First-principles data

formula	case	method	remark	result
Al(N(CH3)2)I2(ads) on Al3Sc(111) terminated by a mixed Al/Sc layer	-	rev-vdW-DF2	-	shortest Al_ads–Al_surf distance 2.70 Å; nearest surface Sc distance from adsorbate Al 2.92 Å; nearest surface Sc distance from adsorbate N 2.50 Å; nearest surface Sc distance from adsorbate I 3.17 Å; length of the Al–N bond in the adsorbed state 1.88 Å; length of the C–N bond in the adsorbed state 1.48 Å
Al(Me-amd)(CH3)2 adsorbed on Al-terminated RuAl(100)	Me-amd: N,N'-dimethylacetamidinate	rev-vdW-DF2	-	shortest Al_ads–Al_surf distance 2.58 Å; nearest surface Ru distance from adsorbate Al 2.69 Å; nearest surface Al distance from adsorbate C 2.18 Å; nearest surface Al distance from adsorbate N 2.02 Å; maximum Al-C bond length within the adsorbate 2.13 Å; length of the Al–N bond in the adsorbed state 1.95 Å
Al(CH3CH(CH2)CH3)2Br* on γ-TiAl(110) with Al termination	-	rev-vdW-DF2	some starts fell apart, so it may be short-lived	shortest Al_ads–Al_surf distance 2.66 Å; nearest surface Ti distance from adsorbate Al 2.88 Å; nearest surface Al distance from adsorbate Br 2.51 Å; nearest surface Al distance from adsorbate C 2.33 Å; length of the Al–Br bond in the adsorbed state 2.67 Å; maximum Al-C bond length within the adsorbate 2.16 Å
adsorbed Al(C2H5)2I on Al-terminated Al3Ta(110)	-	rev-vdW-DF2	some starts fell apart, so it may be short-lived	shortest Al_ads–Al_surf distance 2.70 Å; nearest surface Ta distance from adsorbate Al 2.77 Å; nearest surface Al distance from adsorbate C 2.13 Å; nearest surface Al distance from adsorbate I 2.79 Å; maximum Al-C bond length within the adsorbate 2.39 Å; maximum C-C bond length within the adsorbate 1.54 Å
Al(N(CH3)3) adsorbed on Al-terminated θ-CuAl2(001)	-	rev-vdW-DF2	-	shortest Al_ads–Al_surf distance 2.65 Å; nearest surface Cu distance from adsorbate Al 2.72 Å; length of the Al–N bond in the adsorbed state 2.14 Å; length of the C–N bond in the adsorbed state 1.48 Å
adsorbed AlH2Br on Al-terminated Al3Ti(110)	-	rev-vdW-DF2	-	shortest Al_ads–Al_surf distance 2.63 Å; nearest surface Ti distance from adsorbate Al 2.69 Å; nearest surface Al distance from adsorbate H 1.75 Å; length of the Al–Br bond in the adsorbed state 2.32 Å; length of the Al–H bond in the adsorbed state 1.80 Å